{"compound": "GaBa2LiO4", "space_group": "P3_221", "method": "HSE06", "calculated minimum direct band gap [eV]": 5.04}
{"compound": "TiWP3O12", "space_group": "R3c", "method": "r2SCAN+U", "calculated minimum direct band gap [eV]": 1.70}